According to r2SCAN+rVV10, the reaction Ca-O + NH3 → Ca-NH2 + H-O of one molecule with one Ca-O bond in glassy CaMgSi$_{2}$O$_{6}$ (at one 2.36 Å bond picked as typical, with the attacked Ca bonded to 6 O, and the leaving O to 1 Si, 1 Mg and 1 Ca at angles of 104° and 129° to the bond, with the molecule beside it, before it reacts) (remark: a learned potential made the glass; other bonds change too) has a net Bader charge of the calcium atom under attack of 1.66 e, a Bader charge q(O) of the leaving atom of -1.61 e, an AIM charge on the nitrogen atom from the reactant molecule of -1.38 e and a Bader charge on the transferred H atom of 0.39 e.